Cu2LaCaSi2Ge2 in Cm, 2 + 2 superlattice by HSE => density of states within about 0.4 eV of the Fermi level 0.238 states/eV per atom
CoNiSi2 in Pmm2, 3 + 3 superlattice by GGA-PBEsol => density of states within about 0.4 eV of the Fermi level 0.410 states/eV per atom, spin polarisation near the Fermi level -17.35 %, largest spin moment on one atom 0.373 μB
FeAlAgCuS4 in I-4, 1 + 1 superlattice by MVS (remark: not the ground state) => largest spin moment on one atom 3.711 μB
Al3Ga3N3P2As in Pm, 1 + 1 superlattice by SevenNet-0 (machine-learned potential) => volume 16.0 Å³ per atom